Computed values

According to HSE (33% exact exchange) defect and phase energies with PBEsol corrections in mass action, GaAs–GaSb alloy (50% GaSb) doped with Cd to 10^18.43 cm⁻³ and grown at 500 °C at anion share 0.3 has a log10 of the solubility limit in cm⁻³ of 18.41 and a chemical-potential supersaturation of 0.00722 eV. At the the study of a defect (r2SCAN+rVV10, against HSE06's band edges, with one trapped carrier's self-interaction removed) level, hydrogen in an interstitial position in Ca₂BiF [P2₁/c] shows a defect formation energy at mid-gap under the most favorable growth conditions of 0.78 eV.